Simulation summary

A Zn atom (bonded to 4 O; 3.96 Å from the defect) at interstitial H (charge -1; as H on metal; nearest metals Ga at 1.6 Å, Zn at 2.0 Å, Ga at 2.8 Å, In at 3.0 Å and Ga at 3.3 Å) in a-InGaZnO4 was studied in DFT-r2SCAN (remark: such values missed their lab check; a learned potential made the glass; usually not the lowest form at this charge; includes a lasting rearrangement of the glass), where its ⁶⁷Zn C_Q equals 30.2 MHz and its quadrupole asymmetry parameter η equals 0.60.